Calculated properties

Compound	Functional	Total energy change from the initial state [eV]
Si: the Si(001) surface with 2 Br and 1 H added, and 2 Si removed, structure c214f3	r2SCAN	-3.30